First-principles data

1. unsupported (100) nanosheet comprising 6 cationic layers of m-Hf₀.₅Zr₀.₅O₂ (P21/c), 3 H₂O adsorbed on each side of the slab per 27 Å² cell, alternating Hf and Zr cation planes: HSE06 on r²SCAN+rVV10 geometries (remark: not checked against measurements) energy with respect to the bulk monoclinic (P21/c) phase and isolated H₂O at 0 K -72.1 meV per cation
2. free-standing HfO₂ slab (parent phase: polar orthorhombic Pca21, orientation: (010), cation layers: 4), polar axis [001], H₂O-covered surfaces (2 H₂O/26 Å² each): r²SCAN on r²SCAN+rVV10 geometries (remark: not checked against measurements) energy with respect to the bulk monoclinic (P21/c) phase and isolated H₂O at 0 K -14.5 meV per cation, parent bulk phase energy with the monoclinic (P21/c) bulk set to zero 61.7 meV per cation
3. a free-standing (100) film of 8 cation layers cut from tetragonal (P42/nmc) ZrO2, indexed on a 3.6 × 3.6 × 5.2 Å cell, with 1 H2O taken up on each face per 37 Å² cell: r²SCAN on r²SCAN+rVV10 geometries (remark: not checked against measurements; it may have no barrier to the lower form; only metastable) energy with respect to the bulk monoclinic (P21/c) phase and isolated H₂O at 0 K 299.7 meV per cation